DFT results

Compound  Space group  System  Functional  Adsorption energy of COOH by RPBE [eV]  Adsorption energy of HCOO by RPBE [eV]  Adsorption energy of COOH less that of HCOO by RPBE [eV]
PdPbBi  F-43m  (110) surface  RPBE  0.00  -0.36  0.37
NiP₂  C2/c, #15  (100) surface  RPBE  -0.26  -0.26  0.00
Nb₂AlSiAs₂  P-4m2, #115  (001) surface, slab: large  RPBE  -0.07  -0.40  0.34
Fe₂Si  P-3m1, #164  (11-20) surface, slab: large  RPBE  -0.54  -1.21  0.67
Rb₄Fe₁₆GeAsTe₁₄  Cm, #8  (001) surface, slab: large  RPBE  -0.27  -0.57  0.30
NiP  Pbca, #61  (001) surface, slab: large  RPBE  -0.21  -0.35  0.14